{"formula": "BaSr3Ge2Se8", "sg": "Pm, No. 6", "xc": "r²SCANh", "remark": "doubtful: it includes the strain energy of another functional's geometry", "energy of mixing ΔE_mix (reference states: Ba2GeSe4 and Sr2GeSe4, both in space group P21/m) [meV per atom]": 11.64}